O vacancy close to the o-Hf0.5Zr0.5O2(100)/a-SiO2 heterointerface, site bonded to 1 Hf and 1 Zr, 0.7 Å on the orthorhombic Hf0.5Zr0.5O2 side of interface 1
functional: HISS
remark: one site in one model; the same calculation in HSE06 missed its lab check
thermodynamic transition level (+2/+1) with respect to the valence band maximum of orthorhombic Hf0.5Zr0.5O2: 5.05 eV
thermodynamic transition level (+1/0) with respect to the valence band maximum of orthorhombic Hf0.5Zr0.5O2: 5.59 eV